Computed values

Formula, System, Method, Remark, E_vac − E_VBM [eV]
Mo2S3Se, sheet, DFT-PBEsol, doubtful, 5.57